Calculated properties

| compound | case | functional | remark | core-level O 1s binding-energy shift (relative to its element's mean in the defect-free film) [eV] |
|---|---|---|---|---|
| InGaZnO₄ in the amorphous phase | O atom (neighbours Ga at 1.88 Å (which has 4 O), Ga at 1.95 Å (5 O), Zn at 2.03 Å (4 O), In at 2.14 Å (5 O)), quenched, defect-free, sample ID 8 | r2SCAN ΔSCF | not checked against measurements; a learned potential made the glass | 1.08 |